{"formula": "Mn5CrO12", "sg": "C2/m", "xc": "r2SCAN+U+rVV10", "elastic constant (C44) [GPa]": 12.4, "elastic constant (C55) [GPa]": 12.4, "elastic constant (C66) [GPa]": 124, "elastic constant (C15) [GPa]": 3.6, "elastic constant (C25) [GPa]": -3.5, "elastic constant (C35) [GPa]": -0.1}
{"formula": "CaGa2I8", "sg": "C2/m", "xc": "r2SCAN+rVV10", "remark": "elastically unstable", "elastic constant (C46) [GPa]": -2.9}
{"formula": "K3Cu8S6", "sg": "C2/m", "xc": "r2SCAN meta-GGA", "elastic constant (C11) [GPa]": 68.7, "elastic constant (C12) [GPa]": 28.8, "elastic constant (C13) [GPa]": 33.5, "elastic constant (C22) [GPa]": 98.1, "elastic constant (C23) [GPa]": 26.6, "elastic constant (C33) [GPa]": 75.2}
{"formula": "Al5CoCuLa", "sg": "Imm2", "xc": "r2SCAN meta-GGA", "elastic constant (C44) [GPa]": 56.8, "elastic constant (C55) [GPa]": 66.2, "elastic constant (C66) [GPa]": 86.6}